Calculated properties

- 4H-SiC, interstitial Cl atom (Cl_i), 4H phase, in the +1 charge state: r²SCAN + T-matrix (remark: not checked against measurements; the defect's scattering is probably a little low; a charged defect's resonance can depend on the cell's size) first (lowest) phonon-scattering resonance frequency, from phase shifts, whether sharp or broad 4.8 THz